DFT results

| Formula | Symmetry | Functional | Rigidity modulus [GPa] | E-modulus [GPa] |
|---|---|---|---|---|
| intermetallic BaPt₅ | P6/mmm | r2SCAN meta-GGA | 68 | 179 |
| Hf5Zr3N2 | C2/m | r2SCAN meta-GGA | 77 | 195 |
| BaThO3 | Pnma | r2SCAN meta-GGA | 52 | 136 |
| Ca3La3Pt4 | Amm2 | r2SCAN+rVV10 | 21 | 57 |
| Cu₂GeSe₂S | Cmc2₁ | r2SCAN+rVV10 | 32 | 84 |
| intermetallic Y₂Rh₃Sn₅ | Cmc2₁ | r2SCAN meta-GGA | 45 | 119 |
| Sc3Ni2Si3 | Cmcm | GGA-PBEsol | 80 | 199 |
| NaSi₂N₃ | Cmc2₁ | r2SCAN+rVV10 | 125 | 310 |
| CdMoTeO₆ | P-42₁m | r2SCAN+rVV10 | 26 | 70 |
| Ca₃SbBO₃ | P6₃/mmc | r2SCAN+rVV10 | 47 | 115 |
| scandium platinum silicide Sc₂PtSi | Fm-3m | r2SCAN meta-GGA | 27 | 74 |
| magnesium aluminum titanium oxide Mg₂Al₂Ti₅O₁₅ | C2/m | r2SCAN meta-GGA | 80 | 210 |
| tungsten oxide WO₃ | R3c | r2SCAN+rVV10 | 36 | 85 |
| Tl2HgSiTe4 | I-42m | r2SCAN meta-GGA | 11 | 28 |
| nickel manganese sulfide NiMn₂S₄ | Fd-3m | r2SCAN meta-GGA | 40 | 102 |
| beta-YF₃ | - | r2SCAN meta-GGA | 56 | 145 |
| lanthanum titanium oxide La₄Ti₃O₁₂ | R-3 | r2SCAN+U | 79 | 204 |
| zincblende InBi | - | r2SCAN+rVV10 | 16 | 43 |
| copper manganese palladium oxide Cu₈Mn₇PdO₁₆ | P-1 | r2SCAN+U | 43 | 116 |
| plutonium niobium oxide PuNbO₄ | C2/c | r2SCAN meta-GGA | 57 | 149 |
| SmZrF7 | P21 | r2SCAN meta-GGA | 30 | 74 |
| niobium nickel phosphide NbNiP | Pnma | r2SCAN meta-GGA | 105 | 274 |
| intermetallic Y₂MgRh₂ | Immm | r2SCAN meta-GGA | 32 | 86 |
| intermetallic Mn₈CoNi₉Al₁₈ | C2/m | r2SCAN meta-GGA | 78 | 191 |
| scandium zirconium germanide Sc₃ZrGe₃ | R3c | r2SCAN meta-GGA | 55 | 137 |
| intermetallic LiZrPd₆ | P4/mmm | r2SCAN meta-GGA | 49 | 133 |
| intermetallic LaY₃₁Ag₃₂ | Im-3m | r2SCAN meta-GGA | 31 | 81 |
| Ni₁₆Sn₁₅SiO₄₈ | R3 | r2SCAN+U | 83 | 217 |
| Ta2Fe3Ga | P63/mmc | r2SCAN meta-GGA | 106 | 267 |
| intermetallic Ta₂₄W₇Ga | Fm-3m | r2SCAN meta-GGA | 68 | 185 |
| hafnium tantalum carbide HfTa₂C₃ | P-3m1 | r2SCAN meta-GGA | 226 | 544 |
| neodymium gallium telluride NdGaTe₂ | P2₁/m | r2SCAN+rVV10 | 36 | 89 |